Task: estimate the HSE06 (partly with r2SCAN force constants) + T-matrix and Boltzmann transport result for F substituting for C in 3C-carborundum (1E20 defects/cc, defect charge +3, free-carrier scattering off) (remark: the same calculation in r2SCAN missed its lab check on dopants that give free carriers; the defect's scattering is probably a little low; rough, as a distortion around the defect is nearly unstable).
Answer: decrease in the lattice contribution to the thermal conductivity at room temperature 58 % and added lattice thermal resistivity Δ(1/κ_L) at room temperature 2.6 m K/kW